Simulation summary

Ge1 Mo1 [Cmcm, no. 63] (nonmagnetic calculation) was studied in r2SCAN+rVV10, where its density equals 9.05 g/cm³, its cohesive energy equals 5.19 eV/atom and its states at Fermi level equals 0.349 per eV per atom.
Within r2SCAN, beta-lithium phosphate is found to have a bulk modulus of 77 GPa.
Within PBEsol+DMFT at 600 K, paramagnetic, cubic perovskite SrCoO3 [Pm-3m] (double counting: following, bands: pbesol, kelvin: 600) is found to have a paramagnet's gap by DMFT of 0.0 eV, a lasting local moment by DMFT of 2.07 μB and an instantaneous local moment by DMFT of 2.43 μB.
Within r2SCAN, Al1 Sc2 Ti1 [Cmcm, no. 63] is found to have a density of 3.41 g/cm³, an energy above competing phases of 39 meV/atom, a cohesive energy of 4.34 eV/atom and a states at Fermi level of 0.79 per eV per atom.
a β-BBO(0001) slab was studied in r2SCAN, where its surface energy equals 0.34 J/m2.
Within r2SCAN+U, Cu3 O4 Pd1 [Pmmm, no. 47] is found to have a volume of 11.3 Å³/atom.
Ga2 Mg2 N5 P1 [Imm2, no. 44] was studied in r2SCAN+rVV10, where its energy of formation equals -0.83 eV/atom.
Within PBEsol, a S2 Sn1 Tl2(013) slab [Fddd, no. 70] (remark: perhaps lowered by a distortion) is found to have a surface energy of 0.19 J/m2.
CoRuO2(BO3) [P21/c] was studied in r2SCAN+U, where its largest atomic moment equals 2.56 μB, its magnetisation equals 0.00 T and its lead of parallel spins over the best other order equals -106 meV per magnetic atom.
Within r2SCAN, Ba1 Cu3 Nb1 O5 [P-1, no. 2] is found to have a volume of 14.2 Å³/atom.
Within r2SCAN+rVV10, a Fe2(S2)(SO4)2·22H2O(1-10) slab [P-1, no. 2] is found to have an ionization energy of 5.76 eV.
SnF4 (tin(IV) fluoride) [I4/mmm, no. 139] was studied in r2SCAN+rVV10, where its net moment equals 0.00 μB/atom.
a Mg1 Mn2 Ti4(21-37) slab [R-3m, no. 166] was studied in r2SCAN, where its surface energy equals 1.87 J/m2.
Mn3 V1 Zr2 [P6_3/mmc, no. 194] was studied in r2SCAN, where its density equals 6.65 g/cm³, its energy above competing phases equals 5 meV/atom, its cohesive energy equals 4.45 eV/atom and its states at Fermi level equals 0.70 per eV per atom.
Bi12 Rh3 V1 [R-3, no. 148] was studied in r2SCAN+rVV10, where its net moment equals 0.00 μB/atom.
Fe6NiRh4Ga [P2/m] was studied in r2SCAN, where its calculated band gap equals 0.00 eV.